First-principles data

| Compound | Space group | System | Theory | Principal ¹⁷O hyperfine value (smallest in size) [MHz] | Principal ¹⁷O hyperfine value (middle in size) [MHz] | Principal ¹⁷O hyperfine value (largest in size) [MHz] | Core-polarization part of the isotropic ¹⁷O hyperfine coupling [MHz] |
|---|---|---|---|---|---|---|---|
| alpha-quartz SiO2 | P3221 | N on O's site next to N on O's site, charge +1, spin 1/2, about C1 symmetry, nucleus: O with 2 Si at 1.60 to 1.62 Å, 2.74 Å from the atom with the most spin | HSE06 | -0.03 | -0.10 | -11.7 | 2.95 |
| monoclinic HfO2 | P21/c | N on O's site next to N on O's site, charge +3, spin 1/2, on the O site with 3 Hf at a mean 2.08 Å and the O site with 3 Hf at a mean 2.08 Å, about C1 symmetry, nucleus: O with 4 Hf at 2.09 to 2.35 Å, 2.71 Å from the atom with the most spin | HSE06 | -2.43 | -2.44 | -7.08 | 1.00 |